DFT results

Within vdW-DF2, EtCOOH adsorbed on bare Co(0001) (coverage 1.19 per nm², intact) is found to have a shortest bond from adsorbate O to surface Co of 2.14 Å.